DFT results

* amorphous gallium zinc oxide with an atomic Ga:Zn ratio of 2:1, Zn atom (bonded to 4 O; 3.15 Å from the defect) at interstitial H (charge +1; as a hydroxyl; nearest metals Ga at 2.4 Å, Ga at 2.6 Å, Zn at 2.6 Å, Ga at 2.6 Å and Zn at 3.2 Å): HSE06 on r²SCAN geometries (remark: such values missed their lab check; a learned potential made the glass) electric quadrupole interaction constant C_Q(⁶⁷Zn) 13.6 MHz
* In-Ga-Zn oxide (amorphous, 1:3:6 metal atomic ratio), Zn atom (bonded to 4 O; 3.53 Å from the defect) at an O vacancy holding one H (charge +1; as H on metal; the missing O was bonded to 2 Ga and 2 Zn; nearest metals Zn at 1.8 Å, Ga at 1.9 Å, Ga at 2.4 Å, Zn at 2.4 Å and Ga at 3.5 Å): r2SCAN meta-GGA (remark: such values missed their lab check; a learned potential made the glass) electric quadrupole interaction constant C_Q(⁶⁷Zn) 15.0 MHz, EFG asymmetry parameter η 0.88
* In-Ga-Zn oxide (amorphous, 2:1:3 metal atomic ratio), Zn atom (bonded to 3 O; to 4 O without the defect; 1.66 Å from the defect) at an O vacancy holding one H (charge -1; as H on metal; the missing O was bonded to 1 In, 1 Ga and 1 Zn; nearest metals Zn at 1.7 Å, Ga at 1.7 Å, In at 2.3 Å, In at 2.8 Å and Zn at 3.2 Å): LAK on r²SCAN geometries (remark: such values missed their lab check; a learned potential made the glass; it may ionize in a larger cell; metals trap two of the electrons, and in HSE06 such forms are almost never as stable as charge +1; the sign means little, as η is near 1) electric quadrupole interaction constant C_Q(⁶⁷Zn) 11.8 MHz
* amorphous gallium zinc oxide with an atomic Ga:Zn ratio of 1:2, Zn atom (bonded to 4 O; 3.58 Å from the defect) at interstitial H (charge -1; as H on metal; nearest metals Zn at 1.6 Å, Ga at 2.9 Å, Zn at 3.0 Å, Zn at 3.2 Å and Ga at 3.4 Å): HSE06 on r²SCAN geometries (remark: such values missed their lab check; a learned potential made the glass; usually not the lowest form at this charge) electric quadrupole interaction constant C_Q(⁶⁷Zn) -22.8 MHz
* amorphous indium zinc oxide with an atomic In:Zn ratio of 1:5, Zn atom (bonded to 3 O; to 4 O without the defect; 1.76 Å from the defect) at an O vacancy (charge 0; the missing O was bonded to 4 Zn; nearest metals Zn at 1.6 Å, Zn at 1.7 Å, Zn at 1.8 Å, Zn at 2.0 Å and Zn at 3.4 Å): HSE06 on r²SCAN geometries (remark: such values missed their lab check; a learned potential made the glass) electric quadrupole interaction constant C_Q(⁶⁷Zn) -30.1 MHz
* amorphous In-Zn oxide (In:Zn = 1:3), Zn atom (bonded to 4 O at 1.93 to 2.02 Å), defect-free, quenched sample 5: LAK on r²SCAN geometries (remark: such values missed their lab check; a learned potential made the glass) electric quadrupole interaction constant C_Q(⁶⁷Zn) 29.9 MHz
* amorphous gallium zinc oxide with an atomic Ga:Zn ratio of 1:5, Zn atom (bonded to 4 O at 1.90 to 2.03 Å) (the higher in coupling of 2 such), defect-free, melt-quenched sample 4: r²SCAN with semicore states (remark: such values missed their lab check; a learned potential made the glass) electric quadrupole interaction constant C_Q(⁶⁷Zn) 17.9 MHz
* amorphous indium zinc oxide with an atomic In:Zn ratio of 1:2, Zn atom (bonded to 5 O at 2.03 to 2.25 Å), defect-free, melt-quenched sample 4: r²SCAN with semicore states (remark: such values missed their lab check; a learned potential made the glass) electric quadrupole interaction constant C_Q(⁶⁷Zn) -11.9 MHz